Computed values

r²SCAN+rVV10 gives SnLaSb2 in C2221 a formation energy per atom of -0.72 eV per atom.
r²SCAN predicts that Al5Ni2Zr in I4/mmm has a formation energy per atom of -0.62 eV per atom.
r²SCAN predicts that BaMg2Cd2 in P4/nmm has a formation energy per atom of -0.20 eV per atom.
r²SCAN+rVV10 predicts that Ga2Ti in I41/amd has a formation energy per atom of -0.51 eV per atom.
HSE06 predicts that Bi2ZnSrRb2 in R-3m has a formation energy per atom of -0.48 eV per atom.
r²SCAN gives TiMgB4 in Immm a formation energy per atom of -0.59 eV per atom.
r²SCAN+rVV10 gives Zn7Sb2 in R-3m a formation energy per atom of 0.24 eV per atom.
r²SCAN predicts that OsSbP in P21/c has a formation energy per atom of -0.26 eV per atom.
r²SCAN predicts that MgB2C2 in Pbcn has a formation energy per atom of -0.20 eV per atom.
r²SCAN gives SnTiHf in P63/mmc a formation energy per atom of -0.28 eV per atom.
HSE06+D3 gives ordered Sn0.5Si0.5 in P63mc a formation energy per atom of 0.15 eV per atom.
r²SCAN predicts that Zn2Si2O3(PO4)2 in C2 has a formation energy per atom of -2.46 eV per atom.
r²SCAN predicts that NbO2F in Imma has a formation energy per atom of -2.95 eV per atom.
r²SCAN+rVV10 gives Hg2SiSe4 in I-4 a formation energy per atom of -0.37 eV per atom.
r²SCAN+D4 predicts that TiGe2TeF6 in P1 (no spin) has a formation energy per atom of -2.41 eV per atom.
r²SCAN gives In2AuCa in Cmcm a formation energy per atom of -0.64 eV per atom.